DFT results

| crystal | space group | case | functional | typical dNN(Ge–Ge) [Å] | typical separation of Ge from its nearest W neighbour [Å] | typical dNN(W–W) [Å] |
|---|---|---|---|---|---|---|
| W | Im-3m | randomly placed Ge atoms on W sites, 6.0 per 100 lattice sites | GGA-PBEsol | 3.31 | 2.71 | 2.70 |